{"compound": "Ca4PtAu", "space_group": "P4/mmm", "method": "mBEEF", "density of states N(E) averaged over approximately EF ± 0.2 eV [states/eV per atom]": 0.419}